{"formula": "ZrPtGa", "sg": "P-62c", "xc": "PBEsol + spin-orbit coupling", "resistivity temperature coefficient α at room temperature [% per K]": 0.35, "ρ(77 K) [μΩ-cm]": 32, "8 nm wire resistivity at room temperature along the best of three axes [μΩ-cm]": 90, "current-weighted carrier mean free path ℓ (300 K) [nm]": 3.0, "Drude scattering time τ at room temperature [fs]": 12, "carrier thermal conductivity at room temperature according to the Wiedemann–Franz law [W/mK]": 4.3}
{"formula": "La3Mg3In8", "sg": "Immm", "xc": "r²SCAN", "resistivity temperature coefficient α at room temperature [% per K]": 0.35, "ρ(77 K) [μΩ-cm]": 9.6, "8 nm wire resistivity at room temperature along the best of three axes [μΩ-cm]": 58, "current-weighted carrier mean free path ℓ (300 K) [nm]": 7.0, "Drude scattering time τ at room temperature [fs]": 12, "carrier thermal conductivity at room temperature according to the Wiedemann–Franz law [W/mK]": 16}
{"formula": "NiPdSi2", "sg": "P21/m", "xc": "r²SCAN", "resistivity temperature coefficient α at room temperature [% per K]": 0.38, "ρ(77 K) [μΩ-cm]": 2.2, "8 nm wire resistivity at room temperature along the best of three axes [μΩ-cm]": 23, "current-weighted carrier mean free path ℓ (300 K) [nm]": 9.0, "Drude scattering time τ at room temperature [fs]": 12, "carrier thermal conductivity at room temperature according to the Wiedemann–Franz law [W/mK]": 47}
{"formula": "L21 MgNi2Sn", "xc": "PBEsol + spin-orbit coupling", "resistivity temperature coefficient α at room temperature [% per K]": 0.35, "ρ(77 K) [μΩ-cm]": 1.6, "8 nm wire resistivity at room temperature along the best of three axes [μΩ-cm]": 21, "current-weighted carrier mean free path ℓ (300 K) [nm]": 13, "Drude scattering time τ at room temperature [fs]": 14, "carrier thermal conductivity at room temperature according to the Wiedemann–Franz law [W/mK]": 87}